Within r2SCAN+D3(BJ)-ATM, Ta substituting for Ti in Sr2HfTiO6 [C2/m] (1 in 4) (remark: doubtful: the moment doesn't fit the electron count, so bands are partly filled on this k-mesh) is found to have a net spin magnetisation per cell of 0.767 Bohr magnetons and a maximum local spin moment of 0.224 Bohr magnetons.